{"formula": "low-density amorphous InGaZnO₄ (4.75 g/cm³)", "case": "O atom (bonded to 3 In; 3.25 Å from the defect) at interstitial H (charge -1; as a hydroxyl; nearest metals In at 2.7 Å, In at 2.8 Å, In at 2.8 Å, Ga at 2.8 Å and Ga at 2.9 Å)", "xc": "LAK on r²SCAN geometries", "remark": "such values missed their lab check; a learned potential made the glass; it may ionize in a larger cell; metals trap two of the electrons, and in HSE06 such forms are almost never as stable as charge +1; includes a lasting rearrangement of the glass", "quadrupole coupling C_Q of ¹⁷O [MHz]": 4.58}
{"formula": "N_O defect in a-In-Zn-O (In/Zn = 1/5)", "case": "site: O, original coordination: 4 Zn (1.95, 1.96, 1.96, 2.01 Å)", "xc": "r2SCAN", "remark": "a learned potential made the glass; not checked against measurements, and a related check on crystals missed; the RPA puts such levels lower in energy; one site in one model", "transition level below conduction band (+1/-1) [eV]": 0.43}
{"formula": "amorphous oxide with a metal composition of In:Ga:Zn = 2:1:3", "case": "Zn atom (neighbours O at 1.93, 1.99, 2.14 and 2.36 Å; H at 1.77 Å; nearest metal Zn at 2.88 Å; 1.77 Å from the defect) at an O vacancy holding one H (charge +1; as H on metal; the missing O was bonded to 2 In and 1 Zn; nearest metals Zn at 1.8 Å, In at 2.0 Å, In at 2.3 Å, In at 3.3 Å and Zn at 3.5 Å)", "xc": "r2SCAN", "remark": "not checked against measurements; a learned potential made the glass; without the cell's charged background, about 0.2 eV higher per unit of positive charge; with the core hole its sign may differ", "initial-state Zn 1s binding-energy shift (relative to its element's mean in the defect-free film) [eV]": 0.42, "initial-state Zn 1s binding-energy shift (relative to the same atom without the defect) [eV]": 0.51}
{"formula": "reaction Rh(cod)(Cp)* → Rh(Cp)* + cod* on Rh(111) precovered with 5.7 NH per nm²", "case": "1.57 nm² cell, cod: 1,5-cyclooctadiene", "xc": "harmonic transition-state theory on r²SCAN+rVV10//rev-vdW-DF2", "remark": "the same calculation in rev-vdW-DF2 missed its lab check on clean surfaces' barriers; DFT didn't follow the whole path; the slab's lower magnetic state isn't used; may be too fast, as any rise to the separated fragments isn't counted", "log10 of the forward rate constant in s⁻¹ (200 °C)": -12.3, "log10 of the forward rate constant in s⁻¹ (300 °C)": -7.8, "log10 of the forward rate constant in s⁻¹ (400 °C)": -4.6, "log10 of the reaction probability per collision from the gas (300 °C, if the layer doesn't block it)": -15.0}
{"formula": "α-cristobalite SiO2(101) with 4.9 single silanols per nm²", "case": "band of the scissor of NH2 bonded to Hf and N (one mode per cell) at the reacting site after the step O-HfCl3* + N2H4 → O-HfCl2(NHNH2)* + HCl (earlier: HfCl4 binds at O-H and loses Cl as HCl), 1.6 nm² cell", "xc": "rev-vdW-DF2", "remark": "not checked against measurements; the product may have lower forms", "infrared intensity (per cell, field normal to the surface) [km/mol]": 5.9}
{"formula": "layered hexagonal phase of GaN containing calcium at 4.17% and tantalum at 2.08% of the cation sites, constrained to stay flat", "case": "cell and ions relaxed to zero stress, single Ga₄₅Ca₂TaN₄₈ SQS cell", "xc": "r²SCAN+rVV10", "volume per cation site [Å³]": 22.60, "c/a ratio": 1.403}
{"formula": "Si(001)-(2×1):H surface, apart from the reacting sites", "case": "reaction SiCl2(g) → SiCl2* (addition to dangling bonds; the Si atom bridges the two sites) at the two atoms of one dimer (bare Si and bare Si), 2.36 nm² slab cell", "xc": "transition-state theory on r²SCAN+rVV10", "remark": "this method missed its lab check on barriers; a lower path may exist", "log10 of the rate constant of crossing the barrier in s⁻¹ (from the adsorbed state, 400 °C)": 6.7, "log10 of the rate constant of crossing the barrier in s⁻¹ (from the adsorbed state, 600 °C)": 8.0, "log10 of the rate constant of crossing the barrier in s⁻¹ (from the adsorbed state, 800 °C)": 8.8, "log10 of the rate constant of crossing the barrier in s⁻¹ (from the adsorbed state, 1000 °C)": 9.4}
{"formula": "non-crystalline Al₂O₃ with 7.2 surface OH groups per square nanometer", "case": "reaction [C4H10O3P]* + Ru(tmm)(CO)3 → [C4H10O3P]Ru(tmm)(CO)2* + CO (Ru(tmm)(CO)3 = tricarbonyl(trimethylenemethane)ruthenium) at a full inhibitor layer of butylphosphonic acid (bound by BuPO3H2 + OH* → PC4H10O3* + H2O; 5.4 per nm²), lateral cell area: 1.11 nm²", "xc": "ωB97M-V//r²SCAN+rVV10", "remark": "not checked against measurements; from a constrained structure, not a true saddle; one patch of a glass that a learned potential made; the reference layer relaxed to a lower form; the slab has a lower form", "transition-state energy (relative to the separated reactants) [eV]": 2.94, "activation barrier (from the adsorbed state) [eV]": 3.56}